WC gives IrScLiAs (F$\bar{4}$3m) a ΔH$_f$ of -0.76 eV atom⁻¹.
r2SCANh predicts that CsBeBrCl2 (Cc) (+1.2% uniaxial strain along [100]) has a theoretical smallest direct gap of 6.513 eV.
MS0 gives Li3AgBr2 (I4/mmm) (remark: doubtful: the gap is so narrow that the bands may be inverted) a m$_h$* (harmonic average over directions) of 0.040 m_0.
DFT-r2SCAN predicts that Cd2SnSiP4 (I-4) (-2.4% biaxial strain in the (110) plane) has a unit-cell edge length c of 10.79 Å, a ρ$_{calc}$ of 4.542 g/cm³, a mean nearest-neighbour distance of 2.344 Å, a shortest Sn–X distance (X in the first shell) of 2.488 Å, a distance from tin to the furthest atom in its first coordination sphere of 2.506 Å and a lattice strain perpendicular to the (110) planes of 1.933 %.
HSEsol predicts that AuLi$_2$Cl (Fm$\bar{3}$m) has a theoretical smallest direct gap of 1.091 eV.
DFT-PBEsol predicts that Al$_3$NAs$_2$ (I$\bar{4}$m2) (biaxial ε$_∥$ = +4.5%, (001) plane) has a mean atomic volume of 18.2 A^3/atom.
DFT-HSE06 predicts that ZnBaOTe (P6$_3$mc) has a theoretical smallest direct gap of 2.962 eV.
SevenNet-0+D3(BJ) (machine-learned potential) predicts that titanium orthosilicate (Pnc2) has a bulk elastic modulus of 259 GPa.